Calculated properties

## Ge (space group No. 206), (110)-oriented surface, 7.5 Å film, hydrogen-capped
DFT-PBE results
E_vac − E_VBM: 4.52 eV

## AlN, (110) film, about 11 Å thick, with B for the outermost Al
DFT-HSE06 results
E_vac − E_VBM: 7.32 eV

## zinc tin arsenide ZnSnAs2 (space group No. 156), (11-20)-oriented surface, 6.3 Å film
DFT-PBE results
E_vac − E_VBM: 5.07 eV

## lanthanum lutetium oxide LaLuO3 (space group No. 156), (11-20)-oriented surface, 7.5 Å film
DFT-PBE results
E_vac − E_VBM: 4.17 eV

## Cd4As2S (space group No. 156), (11-20)-oriented surface, 8.9 Å film
DFT-r2SCAN results
E_vac − E_VBM: 5.28 eV

## indium gallium phosphide InGa2P3 (space group No. 44), (100)-oriented surface, 7.9 Å film
DFT-PBE results
E_vac − E_VBM: 5.32 eV

## TiO2 (space group Pnma), (010) surface, 5.5 Å film
RPBE+U results
E_vac − E_VBM: 7.68 eV
expt.: TiO2 (phase not stated): ionisation energy 7.3 eV

## skippenite (Bi2Se2Te), sheet, 2 layers
PBEsol+D3 results
E_vac − E_VBM: 5.53 eV

## gallium antimonide GaSb, (110)-oriented surface, 8.6 Å film
DFT-PBEsol results
E_vac − E_VBM: 4.53 eV
expt.: ionisation energy 4.79 eV (single crystal, (110) face, 1x1 surface)

## Ga2In2TeSe3, sheet
DFT-HSE06 results
remark: doubtful
E_vac − E_VBM: 6.05 eV

## WSeTe (space group No. 58), sheet, 1 layer
rev-vdW-DF2 results
E_vac − E_VBM: 5.02 eV

## Bi2Sb2Se3Te3 (space group No. 8), sheet, 2 layers
HSE06@PBE results
remark: doubtful
E_vac − E_VBM: 5.49 eV

## corundum-type In2O3 (space group R-3c), (0001) surface, 7.4 Å film
PBEsol+D3(BJ) results
E_vac − E_VBM: 6.81 eV
expt.: In2O3 (Ia-3): ionisation energy 8.15 eV

## Sb2S3, sheet, under -0.5% of biaxial strain in its plane
rSCAN results
E_vac − E_VBM: 5.96 eV

## Al3P2As (space group No. 44), (100)-oriented surface, 7.8 Å film
revPBE+D3(BJ) results
E_vac − E_VBM: 5.38 eV

## alpha-HfNBr, sheet, 2 layers
HSE06@PBE results
E_vac − E_VBM: 6.81 eV

## wurtzite AlAs (space group P63mc), (10-10) surface, 3.5 Å film
DFT (LDA) results
E_vac − E_VBM: 5.81 eV
expt.: AlAs (F-43m): ionisation energy 6 eV

## BiSb3Se2Te4 (space group No. 8), (010)-oriented surface, 8.4 Å film
DFT (LDA) results
E_vac − E_VBM: 5.27 eV

## Ga6Se3TeS2, sheet
DFT-PBEsol results
E_vac − E_VBM: 5.88 eV

## MoSeTe (space group No. 160), sheet, 2 layers
WC results
remark: doubtful
E_vac − E_VBM: 4.21 eV

## CdHg2ZnS4 (space group Cm), (010) surface, 6.2 Å film
PBE+D4 results
E_vac − E_VBM: 5.82 eV

## InAl4P3As2 (space group R3m), (11-20) surface, 6.0 Å film
DFT-PBE results
E_vac − E_VBM: 5.45 eV

## WSSe, sheet
DFT-PBE results
remark: doubtful
E_vac − E_VBM: 5.76 eV

## zirconium oxide ZrO2, (010) film, about 8 Å thick, with W for the outermost Zr
HSE06@PBE results
E_vac − E_VBM: 6.12 eV